Simulation summary

| Crystal | Case | Theory | Remark | ΔφBn, doped minus clean interface [eV] |
|---|---|---|---|---|
| arsenic replacing germanium at the interface between TiGe2(010) and Ge(001) | areal density 1.24 × 10¹⁴ cm⁻² | r²SCAN | the Fermi level reaches a band edge; an idealized interface; this method failed its lab check | 0.00 |
| TiN(001)/Si(001), F interstitial at the interface | areal density 1.35 × 10¹⁴ cm⁻² | HSE06 | a coarse k-mesh; an idealized interface; the same calculation in r2SCAN failed its lab check | 0.04 |
| Sn in place of Si at the interface of CoSi2(001) on Si(001), with half a plane of Co | 1.69×10¹⁴ per cm² | HSE06 | an idealized interface; the same calculation in r2SCAN failed its lab check | -0.04 |
| F_i at the TiN(111)/4H-SiC(0001) interface | areal density 3.05 × 10¹⁴ cm⁻² | HSE06 | an idealized interface; the same calculation in r2SCAN failed its lab check on Si and Ge | 0.53 |
| Cu interstitial at the C49-TiSi2(021)/Si(110) interface | areal density 0.6 × 10¹⁴ cm⁻² | r²SCAN | another sort of site lies lower; an idealized interface; this method failed its lab check | -0.05 |
| Pt in place of Er at the interface of Er3Si5(0001) on Si(111) | 1.3×10¹⁴ per cm² | HSE06 | another sort of site lies lower; a coarse k-mesh; an idealized interface; the same calculation in r2SCAN failed its lab check | 0.18 |
| interfacial Bi occupying an Ge-or-Si site in the PtSi(110)/Si0.5Ge0.5(111) contact | areal density 0.63 × 10¹⁴ cm⁻² | r²SCAN | the Fermi level reaches a band edge; an idealized interface; this method failed its lab check | -0.01 |
| Te dopant on the interfacial As site of the NiAl(001)/GaAs(001) contact | areal density 1.56 × 10¹⁴ cm⁻² | r²SCAN | a lone dopant may differ; an idealized interface; this method failed its lab check on Si and Ge | -0.23 |
| Al in place of Si at the interface of CoSi2(111) on Si(111), type A | 1.95×10¹⁴ per cm² | HSE06 | an idealized interface; the same calculation in r2SCAN failed its lab check | 0.02 |
| Al in place of Si at the interface of C54-TiSi2(111) on Si(001) | 1.12×10¹⁴ per cm² | r²SCAN | an idealized interface; this method failed its lab check | 0.03 |
| gallium replacing silicon at the interface between TiSi(010) and Si(110) | areal density 0.8 × 10¹⁴ cm⁻² | r²SCAN | an idealized interface; this method failed its lab check | 0.05 |
| Sb in place of Si at the interface of HfSi2(010) on Si(001) | 0.42×10¹⁴ per cm² | r²SCAN | an idealized interface; this method failed its lab check | -0.01 |
| C49-TiSi2(021)/Si(110) interface with Ga substituted for Si | areal density 1.19 × 10¹⁴ cm⁻² | HSE06 | an idealized interface; the same calculation in r2SCAN failed its lab check | 0.13 |
| boron replacing germanium at the interface between NiGe(101) and Ge(111) | areal density 1.79 × 10¹⁴ cm⁻² | HSE06 | the Fermi level reaches a band edge; a coarse k-mesh; an idealized interface; the same calculation in r2SCAN failed its lab check | 0.28 |
| Pd_Co at the B-type CoSi2(111)/Si(111) interface | areal density 1.95 × 10¹⁴ cm⁻² | r²SCAN | an idealized interface; this method failed its lab check | -0.13 |
| interfacial Ge occupying the Ga site at the Pd(001)/GaAs(001) contact | areal density 1.56 × 10¹⁴ cm⁻² | r²SCAN | an idealized interface; this method failed its lab check on Si and Ge | -0.04 |
| B in place of Si at the interface of Er3Si5(0001) on Si(111) | 0.65×10¹⁴ per cm² | r²SCAN | another sort of site lies lower; an idealized interface; this method failed its lab check | 0.27 |
| tin replacing silicon at the interface between TiSi(010) and Si(110) | areal density 1.59 × 10¹⁴ cm⁻² | HSE06 | an idealized interface; the same calculation in r2SCAN failed its lab check | 0.08 |
| O as an interstitial at the interface of NiGe(010) on Ge(001) | 0.78×10¹⁴ per cm² | r²SCAN | another sort of site lies lower; the Fermi level reaches a band edge; an idealized interface; this method failed its lab check | -0.02 |
| In substituting for Ge at the Al(001)/Ge(001) interface | areal density 1.55 × 10¹⁴ cm⁻² | HSE06 | an idealized interface; the same calculation in r2SCAN failed its lab check | 0.11 |
| CoSi2(001) contact to Si(001) with a seven-fold interface and gallium substituted for silicon there | areal density 1.69 × 10¹⁴ cm⁻² | r²SCAN | another sort of site lies lower; a nearly equal site gives another shift; an idealized interface; this method failed its lab check | 0.16 |
| interfacial La_Co in CoSi2(110)/Si(110) | areal density 0.8 × 10¹⁴ cm⁻² | r²SCAN | another sort of site lies lower; an idealized interface; this method failed its lab check | -0.02 |
| HfN(111)/GaN(0001) contact with S_N at the interface | areal density 2.85 × 10¹⁴ cm⁻² | HSE06 | carriers limit the shift; includes band bending; a lone dopant may differ; an idealized interface; the same calculation in r2SCAN failed its lab check on Si and Ge | -0.19 |
| germanium replacing silicon at the interface between ZrSi2(010) and Si(001) | areal density 1.69 × 10¹⁴ cm⁻² | HSE06 | an idealized interface; the same calculation in r2SCAN failed its lab check | -0.01 |
| gallium replacing silicon at the interface between ZrSi2(010) and Si(001) | areal density 1.69 × 10¹⁴ cm⁻² | r²SCAN | a lone dopant may differ; an idealized interface; this method failed its lab check | 0.04 |
| interfacial O occupying the As site at the Pd(001)/GaAs(001) contact | areal density 1.56 × 10¹⁴ cm⁻² | HSE06 | a coarse k-mesh; an idealized interface; the same calculation in r2SCAN failed its lab check on Si and Ge | -0.29 |
| Sc in place of Ni at the interface of NiSi(001) on Si(001) | 1.12×10¹⁴ per cm² | HSE06 | another sort of site lies lower; a nearly equal site gives another shift; an idealized interface; the same calculation in r2SCAN failed its lab check | -0.28 |
| Te in place of Si at the interface of NiSi(001) on Si(001) | 0.56×10¹⁴ per cm² | r²SCAN | a nearly equal site gives another shift; an idealized interface; this method failed its lab check | -0.07 |
| interfacial bismuth impurity on silicon lattice sites, PtSi(001) on Si(001) | areal density 0.84 × 10¹⁴ cm⁻² | HSE06 | an idealized interface; the same calculation in r2SCAN failed its lab check | -0.24 |
| NiSi(001)/Si(001), F interstitial at the interface | areal density 1.12 × 10¹⁴ cm⁻² | r²SCAN | another sort of site lies lower; a nearly equal site gives another shift; an idealized interface; this method failed its lab check | 0.03 |
| substitutional In on the Si site at the C54-TiSi2(311)/Si(111) interface | areal density 0.43 × 10¹⁴ cm⁻² | r²SCAN | an idealized interface; this method failed its lab check | 0.02 |
| indium replacing silicon at the interface between TiSi(010) and Si(110) | areal density 1.59 × 10¹⁴ cm⁻² | HSE06 | an idealized interface; the same calculation in r2SCAN failed its lab check | 0.05 |